HSE06@PBE predicts that monoclinic ordered Si1.5Ge1.5N4 in Pm ((010)-plane biaxial strain: +1.5%) has a computed smallest direct gap of 4.362 eV.